DFT results

Q: What does r²SCAN on HSE06 geometries give for the complex formed by substitutional aluminum on the germanium site and substitutional silicon on the germanium site in α-quartz GeO2 (charge 0, spin 1/2, about C1 symmetry, nucleus: Ge with 4 O at 1.72 to 1.82 Å, 1.82 Å from the atom with the most spin) (remark: HSE06, which gave the structure, may spread the hole too far)?
A: The ⁷³Ge NQCC (eQV_zz/h) is -30.4 MHz and the Voronoi atomic spin population ρ is -0.009 electrons.

Q: What does HSE06 give for the complex formed by substitutional germanium on the aluminum site and a hydrogen interstitial in AlN (charge +1, spin 1/2, about Cs symmetry, nucleus: Ge with 4 N at 1.87 Å, part of the defect, 2.52 Å from the atom with the most spin) (remark: this charge is never the stable one)?
A: The ⁷³Ge NQCC (eQV_zz/h) is -3.61 MHz, the nuclear quadrupole coupling asymmetry η is 0.68, the Voronoi atomic spin population ρ is 0.001 electrons, the s-projected spin magnetization within the atom's PAW sphere is 0.001 electrons and the atomic d spin population ρd (PAW sphere) is -0.001 electrons.

Q: What does HSE06 give for the complex formed by substitutional calcium on the aluminum site and substitutional germanium on the aluminum site in α-Al2O3 (charge +2, spin 1, about C1 symmetry, nucleus: Ge with 6 O at 1.87 to 1.93 Å, part of the defect, 5.3 Å from the atom with the most spin)?
A: The ⁷³Ge NQCC (eQV_zz/h) is -4.42 MHz, the nuclear quadrupole coupling asymmetry η is 0.46 and the Voronoi atomic spin population ρ is 0.000 electrons.

Q: What does r²SCAN on HSE06 geometries give for the complex formed by substitutional germanium on the gallium site and substitutional manganese on the gallium site in GaN (charge +1, spin 2, about C1 symmetry, nucleus: Ge with 4 N at 1.85 to 1.89 Å, part of the defect, 3.24 Å from the atom with the most spin)?
A: The ⁷³Ge NQCC (eQV_zz/h) is 9.41 MHz and the Voronoi atomic spin population ρ is 0.011 electrons.

Q: What does PBEsol on HSE06 geometries give for Ge on Si's site next to interstitial Cu in alpha-quartz SiO2 (P3221) (charge 0, spin 1/2, about C1 symmetry, nucleus: Ge with 4 O at 1.76 to 2.09 Å and 1 Cu at 2.33 Å, part of the defect, 2.33 Å from the atom with the most spin) (remark: this charge is never the stable one)?
A: The ⁷³Ge NQCC (eQV_zz/h) is 35.9 MHz and the Voronoi atomic spin population ρ is 0.223 electrons.

Task: estimate the r²SCAN on HSE06 geometries result for C on O's site next to Ge on Ga's site in beta-Ga2O3 (C2/m) (charge 0, spin 1/2, on the Ga site with 4 O at a mean 1.84 Å and the O site with 3 Ga at a mean 1.87 Å, about C1 symmetry, nucleus: Ge with 3 O at 1.79 to 1.81 Å and 1 C at 1.83 Å, part of the defect, 1.83 Å from the atom with the most spin).
Answer: ⁷³Ge NQCC (eQV_zz/h) 63.1 MHz and Voronoi atomic spin population ρ 0.018 electrons

Task: estimate the r²SCAN on HSE06 geometries result for Ge on C's site next to interstitial C in C (Fd-3m) (charge -1, spin 1/2, about Cs symmetry, nucleus: Ge with 5 C at 1.80 to 2.08 Å, part of the defect, 2.43 Å from the atom with the most spin).
Answer: ⁷³Ge NQCC (eQV_zz/h) 24.4 MHz and Voronoi atomic spin population ρ 0.003 electrons

Q: What does DD-PBE0 on HSE06 geometries give for Ge on Y's site next to Si on Y's site in cubic Y2O3 (Ia-3) (charge +1, spin 1/2, on the Y site with 6 O at a mean 2.28 Å and the Y site with 6 O at a mean 2.28 Å, about C1 symmetry, nucleus: Ge with 3 O at 1.82 to 1.89 Å, part of the defect and with the most spin) (remark: this charge is never the stable one; the sign means little, as η is near 1)?
A: The ⁷³Ge NQCC (eQV_zz/h) is 21.5 MHz.